DFT results

DFT-r2SCAN gives WCrIr6 intermetallic (P-6m2) an interband contribution to ε_2 at 3 eV of 36 and an interband contribution to ε_2 at 5 eV of 12. DFT-r2SCAN predicts that ScPd2Sn2 intermetallic (Pmmn) has an interband contribution to ε_2 at 3 eV of 12 and an interband contribution to ε_2 at 5 eV of 8.0.